Calculated properties

A Ti_Hf center in Ga6 Hf1 Mo1 (P4/mmm, #123) (on 1 of 4 sublattice sites) was studied in hybrid DFT (HSE06), where its substitution energy equals -0.05 eV.